First-principles data

Bi₃O₂Se₃ (space group I4/mmm)
functional: r²SCAN+rVV10
electric field gradient Vzz at O: -1.39 ×10²¹ V/m²
oxygen electric field gradient (EFG) asymmetry parameter: 0.63
magnitude of the O quadrupole coupling constant: 0.858 MHz
highest zero-field quadrupole resonance frequency of the O nuclei: 0.241 MHz

Cs2HgF (space group C2/m)
functional: r²SCAN+rVV10
lightness in the CIE L*a*b* color space: 44
a* coordinate in CIELAB color space: 22
b* coordinate in CIELAB colour space: 10
chroma C*: 24

HfIrPdGa (space group F-43m)
functional: r2SCAN
mean net atomic charge of Hf from Bader analysis: 1.81 e
mean net atomic charge of Ir from Bader analysis: -1.55 e
mean net atomic charge of Pd from Bader analysis: -0.70 e
mean net atomic charge of Ga from Bader analysis: 0.44 e

Sr2IrPdGa4 (space group Amm2)
functional: r2SCAN
mean net atomic charge of Sr from Bader analysis: 1.37 e
mean net atomic charge of Ir from Bader analysis: -1.55 e
mean net atomic charge of Pd from Bader analysis: -1.13 e
mean net atomic charge of Ga from Bader analysis: -0.02 e